Simulation summary

[r2SCAN+rVV10//rev-vdW-DF2] H2O adsorbed on Si-terminated tetragonal WSi2(112) precovered with 14.5 O per nm², 1.24 nm² cell (remark: the same calculation in rev-vdW-DF2 missed its lab check on clean surfaces; the surface itself rearranges; the layer rearranges into a higher form than its reference, and a lower one may exist; the layer has a lower arrangement that the search missed; may include a further rebuilding of the surface): energy of adsorption (negative = exothermic) = -1.32 eV, change in adsorption energy relative to the clean surface (positive = weaker binding) = -0.74 eV
[optB88-vdW//rev-vdW-DF2] Ru(CH2CHCH2)2(cod) adsorbed on Ru(0001) precovered with 7.5 NH per nm², 1.59 nm² cell, cod: 1,5-cyclooctadiene (remark: the same calculation in rev-vdW-DF2 missed its lab check on clean surfaces; the layer has a lower arrangement that the search missed): energy of adsorption (negative = exothermic) = -1.06 eV
[RPBE-D3//r2SCAN+rVV10] F2 adsorbed on hydroxylated bixbyite In2O3(111), with 3.4 bridging OH per nm², coverage 0.56 per nm², intact (remark: not checked against measurements; partly dissociated, with a bond stretched by over 18%; at best metastable, as a reacted form is lower in r2SCAN+rVV10): adsorption energy, defined as E(adsorbate/surface) − E(surface) − E(free adsorbate) = -0.56 eV
[rev-vdW-DF2] Cl-precovered Rh(211) (5.6 Cl per nm²) with adsorbed RhCl(PF3)2, cell cross-section 1.78 nm^2 (remark: this method missed its lab check on clean surfaces; a bond is so stretched that an adsorbate may be little more than its pieces; an adsorbed state may be short-lived; it may split as it lands): energy of adsorption (negative = exothermic) = -2.93 eV, change in adsorption energy relative to the clean surface (positive = weaker binding) = 1.31 eV
[r2SCAN+rVV10] aniline adsorbed on AlN(10-10), with one NH2 on each top Al and one H on each top N, coverage 1.08 per nm², intact (remark: not checked against measurements): adsorption energy, defined as E(adsorbate/surface) − E(surface) − E(free adsorbate) = -0.65 eV
[RPBE//rev-vdW-DF2] SiH3N(CH3)2 adsorbed on the Si-terminated Mo3Si(110) surface pre-covered by 17.7 Mo nm⁻², cell cross-section 1.35 nm^2 (remark: the same calculation in rev-vdW-DF2 missed its lab check on clean surfaces; it may split as it lands): energy of adsorption (negative = exothermic) = -2.35 eV, change in adsorption energy relative to the clean surface (positive = weaker binding) = -1.25 eV
[r2SCAN+rVV10] α-quartz SiO2(10-10) with 7.6 vicinal silanols per nm² and adsorbed CO, molecular adsorbate, areal density 0.76 nm⁻² (remark: this method missed its lab check): adsorption energy, defined as E(adsorbate/surface) − E(surface) − E(free adsorbate) = -0.20 eV
[r2SCAN+rVV10] NH2 adsorbed on GaN(10-10), with one NH2 on each top Ga and one H on each top N, coverage 1.01 per nm², intact (remark: not checked against measurements): adsorption energy, defined as E(adsorbate/surface) − E(surface) − E(free adsorbate) = -0.43 eV
[r2SCAN+rVV10//rev-vdW-DF2] adsorbed HCOOH on Me-amd-precovered (2.5 nm⁻²) Ir(111), 1.61 nm² cell, Me-amd: N,N'-dimethylacetamidinate (remark: the same calculation in rev-vdW-DF2 missed its lab check on clean surfaces): energy of adsorption (negative = exothermic) = -0.93 eV
[rev-vdW-DF2//r2SCAN+rVV10] BF3 on the (101) face of fluorinated anatase TiO2 with 5.2 terminal F and 5.2 bridging F per nm², molecular adsorbate, areal density 0.86 nm⁻² (remark: not checked against measurements): adsorption energy, defined as E(adsorbate/surface) − E(surface) − E(free adsorbate) = -0.18 eV
[optB88-vdW//rev-vdW-DF2] Ru(chd)(CO)3 adsorbed on Al-terminated RuAl(100) precovered with 22.3 Ru per nm², 1.61 nm² cell, chd: 1,3-cyclohexadiene (remark: the same calculation in rev-vdW-DF2 missed its lab check on clean surfaces; the surface itself rearranges; the layer rearranges into a higher form than its reference, and a lower one may exist; an adsorbate's ring lies on the surface, and has nearly left its metal; it may split as it lands; the search may have missed a lower arrangement of the layer): energy of adsorption (negative = exothermic) = -5.12 eV
[vdW-DF2] EtOH adsorbed on Pt(111), with a quarter layer of O in fcc hollows (2×2), molecular adsorbate, areal density 0.94 nm⁻² (remark: not checked against measurements): adsorption energy, defined as E(adsorbate/surface) − E(surface) − E(free adsorbate) = -0.58 eV
[vdW-DF2] CO on H-covered Co(0001) (θ_H = 1 ML, fcc hollows), molecular adsorbate, areal density 1.19 nm⁻² (remark: not checked against measurements): adsorption energy, defined as E(adsorbate/surface) − E(surface) − E(free adsorbate) = -0.05 eV
[r2SCAN+rVV10//rev-vdW-DF2] Br-precovered Mo(321) (6.3 Br per nm²) with adsorbed H2O, cell cross-section 1.11 nm^2 (remark: the same calculation in rev-vdW-DF2 missed its lab check on clean surfaces): energy of adsorption (negative = exothermic) = -0.74 eV, change in adsorption energy relative to the clean surface (positive = weaker binding) = 0.24 eV
[rev-vdW-DF2//r2SCAN+rVV10] acetic acid adsorbed on bare GaSb(110), coverage 0.63 per nm², intact (remark: the same calculation in r2SCAN+rVV10 missed its lab check): adsorption energy, defined as E(adsorbate/surface) − E(surface) − E(free adsorbate) = -0.76 eV
[ωB97M-V//r2SCAN+rVV10] CF2 adsorbed on GaAs(110), with one OH on each top Ga and one H on each top As, coverage 0.74 per nm², intact (remark: not checked against measurements; the surface is metastable, as it has a lower form; at best metastable, as a reacted form is lower in r2SCAN+rVV10; a bond of the surface opens): adsorption energy, defined as E(adsorbate/surface) − E(surface) − E(free adsorbate) = -0.92 eV
[r2SCAN+rVV10//rev-vdW-DF2] Si2Cl6 adsorbed on the Si-terminated NbSi2(10-12) surface precovered with 3.9 Si atoms/nm², cell cross-section 1.53 nm^2 (remark: the same calculation in rev-vdW-DF2 missed its lab check on clean surfaces; the search may have missed a lower arrangement of the layer): energy of adsorption (negative = exothermic) = -0.62 eV, change in adsorption energy relative to the clean surface (positive = weaker binding) = -0.07 eV
[rev-vdW-DF2] MoCl4 on Si-terminated tetragonal MoSi2(112) with 7.3 preadsorbed H atoms per nm², cell cross-section 1.24 nm^2 (remark: this method missed its lab check on clean surfaces): energy of adsorption (negative = exothermic) = -2.12 eV
[rev-vdW-DF2//r2SCAN+rVV10] bare m-ZrO2(001) with adsorbed MoO2Cl2, molecular adsorbate, areal density 0.93 nm⁻² (remark: not checked against measurements; partly dissociated, with a bond stretched by over 18%; the surface is metastable, as it has a lower form; at best metastable, as a reacted form is lower in r2SCAN+rVV10; a bond of the surface opens): adsorption energy, defined as E(adsorbate/surface) − E(surface) − E(free adsorbate) = -2.89 eV
[rev-vdW-DF2//r2SCAN+rVV10] XeF2 adsorbed on the hydroxylated monoclinic HfO2 (001) surface (7.6 bridging OH/nm²), molecular adsorbate, areal density 0.95 nm⁻² (remark: not checked against measurements; at best metastable, as a reacted form is lower in r2SCAN+rVV10): adsorption energy, defined as E(adsorbate/surface) − E(surface) − E(free adsorbate) = -0.63 eV
[rev-vdW-DF2] Si3H8 on Ni/Si-terminated NiSi(111) with 1.3 iPr-amd nm⁻² preadsorbed, 1.54 nm² cell, iPr-amd: N,N'-diisopropylacetamidinate (remark: this method missed its lab check on clean surfaces; an adsorbed state may be short-lived; only a state on top of the layer, and a chemisorbed one may have been missed; it may split as it lands): energy of adsorption (negative = exothermic) = -0.52 eV
[RPBE-D3//r2SCAN+rVV10] InMe3 adsorbed on β-Si3N4(10-10) with 4.5 NH2 and 4.5 NH per nm², coverage 0.76 per nm², intact (remark: not checked against measurements): adsorption energy, defined as E(adsorbate/surface) − E(surface) − E(free adsorbate) = -1.11 eV
[RPBE] H2 on the bare copper (100) surface, molecular adsorbate, areal density 0.99 nm⁻² (remark: the same calculation in r2SCAN+rVV10 missed its lab check): adsorption energy, defined as E(adsorbate/surface) − E(surface) − E(free adsorbate) = -0.01 eV
[rev-vdW-DF2] H2 adsorbed on Al-terminated Al3Ti(110) precovered with 8.6 I per nm², 1.4 nm² cell (remark: this method missed its lab check on clean surfaces; the surface itself rearranges; the layer rearranges into a lower form than its reference; the layer has a lower arrangement that the search missed; the search may have missed a lower arrangement of the layer; may include a further rebuilding of the surface): energy of adsorption (negative = exothermic) = -0.07 eV, change in adsorption energy relative to the clean surface (positive = weaker binding) = -0.01 eV